First-principles data

With EV93, we obtain for Re substituting for Mo in TiMo2TaS8 [P-6m2] (1 in 6) (remark: doubtful) a M_tot per cell of 0.002 μ_B.
Calculations on Ba substituting for K in KHClI [Pm] (1 in 8) with r2SCAN+D3(BJ)-ATM yield a M_tot per cell of 1 μ_B and a largest on-site spin moment of 0.189 μ_B.
With vdW-DF2, we obtain for a Ga atom occupying a Sn lattice site (Ga_Sn) in ordered Sn0.5Ge0.5SSe [P2_1/m] (1-in-4 replacement) (remark: doubtful: the moment doesn't fit the electron count, so bands are partly filled on this k-mesh) a M_tot per cell of 0.777 μ_B and a largest on-site spin moment of 0.190 μ_B.
Calculations on a Mg atom occupying a vanadium lattice site (Mg_V) in palmierite-type barium orthovanadate (1-in-4 replacement) with r²SCAN yield a M_tot per cell of 3 μ_B and a largest on-site spin moment of 0.792 μ_B.
With PBEsol, we obtain for an In atom occupying a Zn lattice site (In_Zn) in ilmenite-type zinc metasilicate (1-in-8 replacement) (remark: doubtful) a M_tot per cell of 0.407 μ_B and a largest on-site spin moment of 0.062 μ_B.
Calculations on a neutral Sn vacancy (V_Sn) in BaAgAuSnSe4 [C2] (periodic cell with 32 atoms) with r²SCAN (remark: doubtful) yield a M_tot per cell of 0.000 μ_B.
With r2SCAN+D3(BJ)-ATM, we obtain for a Sr atom occupying a La lattice site (Sr_La) in pyrochlore lanthanum stannate (1-in-8 replacement) (remark: doubtful: the moment doesn't fit the electron count, so bands are partly filled on this k-mesh) a M_tot per cell of 0.685 μ_B and a largest on-site spin moment of 0.077 μ_B.
With vdW-DF, we obtain for neutral interstitial O (O_i) in Rb3BiF6 [R3] (periodic cell with 30 atoms) a M_tot per cell of 2 μ_B and a largest on-site spin moment of 1.190 μ_B.